With HSE06 hybrid DFT, we obtain for AlCsS<sub>2</sub> (C2/c, no. 15) a theoretical direct band gap of 4.567 eV.